Task: estimate the revPBE0+SOC result for ordered Cs0.5K0.5LiTe in P-3m1.
Answer: calculated energy band gap 3.91 eV

Task: estimate the DFT (PBEsol) result for CdIn2GeAs4 in I-42m.
Answer: ΔEf -0.12 eV per atom

Task: estimate the r2SCAN+D3(BJ) result for Mg2HfS3O in Cm.
Answer: minimum optical phonon frequency ω_min at the Γ point (imaginary modes negative) 94.51 cm-1, ε∞ (isotropic average) 4.612 and isotropically averaged refractive index n(λ → ∞) 2.147

Task: estimate the PET-OMAD-S (machine-learned potential) result for Ti2TaW3 in Cmmm.
Answer: arithmetic mean of the Voigt and Reuss shear moduli 36.55 GPa, Hill-averaged Young's modulus 103.2 GPa, Voigt-Reuss-Hill Poisson ratio ν_VRH 0.412, polycrystalline longitudinal elastic wave velocity vl 4.114 km/s, transverse sound velocity vt of the polycrystalline aggregate 1.591 km/s and Debye temperature derived from elastic moduli 213.7 K